First-principles data

compound & case & theory & Co–H distance (center to ligand) [Å] & shortest Co–N bond length (central atom to ligand) [Å] & longest centre–ligand distance r$_{max}$(Co–N) [Å] & smallest H–Co–N bond angle [°] & widest H–Co–N angle [°] & angle between two Co–N bonds [°] \\
\hline
gaseous CoH(iPr-amd)⁻ & triplet, anion of: (N,N'-diisopropylacetamidinato)hydridocobalt & ωB97X-D3(BJ) & 1.621 & 2.036 & 2.422 & 134 & 166 & 59 \\